DFT results

Q: What does DFT-r2SCAN give for tetragonal CoPt6Zn [P4/mmm, No. 123]?
A: The avg. Bader charge (Co) is 0.80 e, the avg. Bader charge (Pt) is -0.27 e and the avg. Bader charge (Zn) is 0.80 e.